First-principles data

Sc11Ni4Ga9 (No. 65)
functional: DFT (r2SCAN)
N_3d(EF) of Sc in states/(eV·Sc atom): 0.67
N_3d(EF) of Ni in states/(eV·Ni atom): 0.25
N_4s(EF) of Ga in states/(eV·Ga atom): 0.026
N_4p(EF) of Ga in states/(eV·Ga atom): 0.24

La4TiSn8 (No. 25)
functional: DFT (r2SCAN)
N_5d(EF) of La in states/(eV·La atom): 0.48
N_4f(EF) of La in states/(eV·La atom): 0.089
N_3d(EF) of Ti in states/(eV·Ti atom): 1.35
N_5s(EF) of Sn in states/(eV·Sn atom): 0.029
N_5p(EF) of Sn in states/(eV·Sn atom): 0.31

Au3SbTe (R3m)
functional: r²SCAN+rVV10
N_5d(EF) of Au in states/(eV·Au atom): 0.027
N_5s(EF) of Sb in states/(eV·Sb atom): 0.001
N_5p(EF) of Sb in states/(eV·Sb atom): 0.047
N_5s(EF) of Te in states/(eV·Te atom): 0.001
N_5p(EF) of Te in states/(eV·Te atom): 0.022

Sc2HI3 (C2/m)
functional: r²SCAN+rVV10
N_3d(EF) of Sc in states/(eV·Sc atom): 0.56
N_1s(EF) of H in states/(eV·H atom): 0.00
N_5p(EF) of I in states/(eV·I atom): 0.025

telluronevskite (Bi3TeSe2)
functional: r²SCAN+rVV10
N_6s(EF) of Bi in states/(eV·Bi atom): 0.002
N_6p(EF) of Bi in states/(eV·Bi atom): 0.039
N_5s(EF) of Te in states/(eV·Te atom): 0.005
N_5p(EF) of Te in states/(eV·Te atom): 0.007
N_4p(EF) of Se in states/(eV·Se atom): 0.005

Sr2Cu4SnAs3 (No. 115)
functional: DFT (r2SCAN)
N_4d(EF) of Sr in states/(eV·Sr atom): 0.18
N_3d(EF) of Cu in states/(eV·Cu atom): 0.18
N_5s(EF) of Sn in states/(eV·Sn atom): 0.078
N_5p(EF) of Sn in states/(eV·Sn atom): 0.50
N_4s(EF) of As in states/(eV·As atom): 0.028
N_4p(EF) of As in states/(eV·As atom): 0.44

La4Ni3FeO12 (P-1)
functional: r²SCAN+U
N_5d(EF) of La in states/(eV·La atom): 0.006
N_4f(EF) of La in states/(eV·La atom): 0.005
N_3d(EF) of Ni in states/(eV·Ni atom): 0.18
N_3d(EF) of Fe in states/(eV·Fe atom): 0.15
N_2p(EF) of O in states/(eV·O atom): 0.14

rhombohedral Po
functional: r²SCAN+rVV10
N_6p(EF) of Po in states/(eV·Po atom): 0.53

GdYO2 (P63/mmc)
functional: DFT (r2SCAN)
N_5d(EF) of Gd in states/(eV·Gd atom): 0.22
N_4f(EF) of Gd in states/(eV·Gd atom): 0.014
N_4d(EF) of Y in states/(eV·Y atom): 0.016
N_2p(EF) of O in states/(eV·O atom): 0.003

Cr2Co5Ir (Amm2)
functional: DFT (r2SCAN)
N_3d(EF) of Cr in states/(eV·Cr atom): 0.42
N_3d(EF) of Co in states/(eV·Co atom): 0.57
N_5d(EF) of Ir in states/(eV·Ir atom): 0.30

Ti3Te (No. 11)
functional: DFT (r2SCAN)
N_3d(EF) of Ti in states/(eV·Ti atom): 0.75
N_5s(EF) of Te in states/(eV·Te atom): 0.010
N_5p(EF) of Te in states/(eV·Te atom): 0.055

Y10Si3Sb3 (P-62m)
functional: DFT (r2SCAN)
N_4d(EF) of Y in states/(eV·Y atom): 0.87
N_3p(EF) of Si in states/(eV·Si atom): 0.083
N_5s(EF) of Sb in states/(eV·Sb atom): 0.006
N_5p(EF) of Sb in states/(eV·Sb atom): 0.064